Compound; Space group; Case; expt.; Functional; Remark; Result
SbAlO3; R3m; -; -; DFT (PBEsol); -; "direction-averaged optical dielectric constant 5.342; directionally averaged long-wavelength refractive index 2.311; signed birefringence (n_ε − n_ω) -0.145"
orthorhombic Sn2OFBr; Cmme; -; -; SG4; -; "direction-averaged optical dielectric constant 6.195; directionally averaged long-wavelength refractive index 2.489"
monoclinic Ba6SSe3Te2; C2/m; -; -; DFT (r2SCAN); -; "direction-averaged optical dielectric constant 4.919; directionally averaged long-wavelength refractive index 2.218"
tetragonal Na2RuO2Cl4; I4/mmm; -; -; DFT (r2SCAN); -; "direction-averaged optical dielectric constant 3.544; directionally averaged long-wavelength refractive index 1.883"
rhombohedral AgIrS2; R3m; -; -; r²SCAN+D3(BJ)-ATM; doubtful; "direction-averaged optical dielectric constant 15.48; directionally averaged long-wavelength refractive index 3.935"
rock-salt calcium oxide; Fm-3m; external pressure of 12 GPa; "CaO (lime, Fm-3m) at ambient pressure: refractive index 1.84 (average index); CaO (rocksalt, Fm-3m) at ambient pressure: electronic permittivity 3.33"; r²SCAN+D4; -; "direction-averaged optical dielectric constant 3.577; directionally averaged long-wavelength refractive index 1.891; signed birefringence (n_ε − n_ω) 0.000"
ZnTlAlS3Te; P1; -; -; DFT (PBEsol); doubtful; "direction-averaged optical dielectric constant 9.855; directionally averaged long-wavelength refractive index 3.139"
tetragonal CsMg4SbBi2; P4/mmm; -; -; DFT (LDA); doubtful; "direction-averaged optical dielectric constant 11.31; directionally averaged long-wavelength refractive index 3.363"